DFT results

| Formula | Case | Theory | Remark | Result |
|---|---|---|---|---|
| InGaZnO4:Hf (R3m, 25% substitution on the In site, [Hf] = 3.1×10²¹ cm⁻³) | crystal with Ga and Zn in separate layers, periodic array of neutral dopants, at the undoped r2SCAN lattice, site symmetry 3m | r2SCAN meta-GGA | not checked against measurements | mean nearest-neighbor distance of Hf 2.099 Å; displacement of Hf from the lattice site 0.03 Å; mean nearest-neighbor distance of the replaced atom in the undoped host 2.188 Å |
| InGaZnO4:Hf (R3m, 11.1% substitution on the Zn site, [Hf] = 1.4×10²¹ cm⁻³) | crystal with Ga and Zn in separate layers, periodic array of neutral dopants, at the undoped r2SCAN lattice, site symmetry m | r2SCAN meta-GGA | not checked against measurements; the cell's shape limits the site symmetry | mean nearest-neighbor distance of Hf 2.033 Å; shortest nearest-neighbor distance of Hf 1.967 Å; longest nearest-neighbor distance of Hf 2.291 Å; displacement of Hf from the lattice site 0.05 Å; mean nearest-neighbor distance of the replaced atom in the undoped host 1.987 Å |